Simulation summary

| compound | case | functional | remark | log10(k_f/s⁻¹) at 200 °C | log10(k_f/s⁻¹) at 300 °C | log10(k_f/s⁻¹) at 400 °C |
|---|---|---|---|---|---|---|
| reaction Ir(EtCp)(cod)* → Ir(cyclo[C(CHCH3)CHCHCHCH])(cod)* + H* on Ir(111) precovered with 5.0 O per nm² | 1.61 nm² cell, cod: 1,5-cyclooctadiene | harmonic transition-state theory on r2SCAN+rVV10//rev-vdW-DF2 | the same calculation in rev-vdW-DF2 missed its lab check on clean surfaces' barriers; may be too fast, as any rise to the separated fragments isn't counted | 5.6 | 6.9 | 7.8 |